{"compound": "BaPbAsCl", "space_group": "Pmm2, #25", "system": "constrained to the BaPbPCl lattice", "method": "LDA", "D(E) averaged from about 0.2 eV below to about 0.2 eV above E_F [states/eV per atom]": 0.312}